{"formula": "Er(SeO3)F", "sg": "P21/c", "xc": "r2SCAN meta-GGA", "remark": "4f levels left out", "E_hull [meV per atom]": 0.0, "calculated density [g/cm³]": 6.62}
{"formula": "PuTh3N6", "sg": "No. 2", "xc": "HSE06 hybrid DFT", "calculated bandgap energy [eV]": 1.96}